Computed values

crystal, space group, case, theory, remark, result
Co5Ni(001) surface, P2/m, 6.0 Å thick, MEAM (force field), -, surface energy 1.8 J/m2
W2MoS5Se, Cm, "sheet, 1 layer", LDA, -, electron effective mass 0.39 m_e
In, -, "(110) surface slab, thickness ~15 Å, Sn replacing the outermost In atoms", GGA-PBE, -, work function 4.2 eV
MnCoFeNi5, P4/mmm, -, GGA-PBEsol, -, volume 11 Å³/atom
NiFe(110) surface, P4/nmm, 5.3 Å thick, GGA-PBE, -, magnetic moment 1.8 μB/atom
AlGa3Te2Se2, -, two-dimensional (2D) nanosheet, GGA-PBEsol, doubtful, electron affinity 3.7 eV
Ru2CoCuAl2, Cmmm, "(100) surface, 8.2 Å film", GGA-PBE, -, mean distance to the nearest neighbour 2.525 Å; distance between the film's outermost nuclei 6.415 Å; shortest distance between two atoms 2.474 Å
MnSn2(101) surface, I4/mcm, 4.1 Å thick, LDA, -, work function 4.5 eV
AlGaMgS4, R3m, "two-dimensional (2D) nanosheet, 2-layer-thick film", PBE+D3(BJ), doubtful, work function 7.2 eV
GeCrTe3, R-3, "two-dimensional (2D) nanosheet, 2-layer-thick film", r2SCAN+D3(BJ), -, mean distance to the nearest neighbour 2.584 Å; height between the outermost atoms 10.41 Å; mean spacing of the layers 6.949 Å
In3Al2GaP3As3, Cm, -, GGA-PBEsol, -, hole mass (harmonic mean over directions) 0.127 m_e; shear modulus (Hill average) 34.88 GPa; Young's modulus (Hill average) 89.33 GPa; highest zone-centre vibration of the computed cell 372.0 cm⁻¹; energy of mixing from InAlPAs and InGaPAs in the R3m structure 0.942 meV/atom
chalcopyrite MgSiAs2(110) surface, -, 12.6 Å thick, r²SCAN, -, ionization potential 5.5 eV
MgHgSeTe, P3m1, -, GGA-PBEsol, -, lattice constant a 4.448 Å; lattice constant c 7.214 Å
TaNb(010) surface, Cmmm, 13.9 Å thick, WC, -, density of states within about 0.2 eV of the Fermi level 1.354 states/eV per atom
tetragonal WSi2, -, "Ga incorporated on the Si sublattice, site fraction 1/18", PET-OMat-S (machine-learned potential), -, substitution energy 0.7 eV
HfTi4N5(001) surface, Immm, 7.6 Å thick, GGA-PBEsol, -, density of states within about 0.2 eV of the Fermi level 0.518 states/eV per atom